Task: estimate the PBEsol (partly with r2SCAN force constants) + T-matrix and Boltzmann transport result for Na on C's site in 3C-SiC (F-43m) (charge +2, 1 unpaired electron, Na relaxed off the site, no free-carrier scattering, 1e20 defects/cm³) (remark: the same calculation in r2SCAN missed its lab check on dopants that give free carriers; the defect's scattering is probably a little low; leaves out scattering by the defect's spin or reorientation; from a small supercell, whose images affect the defect strongly; rough, as an atom is too loosely held to be harmonic).
Answer: κL (300 K, boundary MFP 20 nm) 26.7 W/(m·K), κL (300 K, boundary MFP 100 nm) 52.8 W/(m·K) and κL (300 K, boundary MFP 1000 nm) 81.8 W/(m·K)

Q: What does PBEsol (partly with r2SCAN force constants) + T-matrix and Boltzmann transport give for Nb_Ge in diamond-cubic Ge (Fd-3m) (charge +1, Nb relaxed off the site, like an interstitial beside a vacancy, no free-carrier scattering, 1e20 defects/cm³) (remark: the same calculation in r2SCAN missed its lab check on dopants that give free carriers; rough, as its electronic state depends on the k-points; the host's gap nearly or wholly closes in this functional; rough, as an atom is too loosely held to be harmonic; the force constants are rough; sensitive to a small gap between the defect's levels)?
A: The lattice thermal conductivity at 300 K with defect scattering from the mass difference only is 48.6 W/(m·K) and the lattice thermal conductivity κL at 300 K including only the force-constant perturbation of the defect is 18.0 W/(m·K).

Q: What does r2SCAN + T-matrix and Boltzmann transport give for interstitial As in zinc-blende InP (F-43m) (neutral, 1 unpaired electron, 1e20 defects/cm³) (remark: this method missed its lab check; leaves out scattering by the defect's spin or reorientation; its structure depends on the supercell's size)?
A: The LTC at 300 K with the defect modelled as massless and altering only the interatomic force constants is 17.0 W/(m·K).

Task: estimate the PBEsol (partly with r2SCAN force constants) + T-matrix and Boltzmann transport result for Hf_Si in beta-Si3N4 (P6_3/m) (charge -2, no free-carrier scattering, 1e20 defects/cm³, averaged over directions) (remark: the same calculation in r2SCAN missed its lab check on dopants that give free carriers; the defect's scattering is probably a little low; this method makes the pure crystal's conductivity far too high).
Answer: lattice thermal conductivity κL at 300 K including only the force-constant perturbation of the defect 62.0 W/(m·K)